DFT results

We ran r2SCAN with half a core hole on an O atom (neighbours Ga at 1.86 Å (which has 4 O), Ga at 1.88 Å (4 O), In at 2.20 Å (5 O); 2.41 Å from the defect) at an O vacancy (charge +2; the missing O was bonded to 2 Ga and 1 Zn; nearest metals Ga at 1.6 Å, Zn at 1.9 Å, Zn at 2.5 Å, Ga at 2.8 Å and Zn at 3.1 Å) in amorphous InGaZnO4 (1 eV broadening, energy scale calibrated to ZnO's measured peak) (remark: such values missed their lab check; a learned potential made the glass; includes a lasting rearrangement of the glass) and found that its onset of the O K-edge absorption (where the cross-section reaches 0.25 Mb) is 532.07 eV, its centroid of the O K-edge absorption (over 528 to 548 eV) is 538.85 eV, its peak energy of the O K-edge absorption (1st of 3 peaks) is 534.5 eV, its peak energy of the O K-edge absorption (2nd of 3 peaks) is 536.6 eV and its peak energy of the O K-edge absorption (3rd of 3 peaks) is 542.3 eV.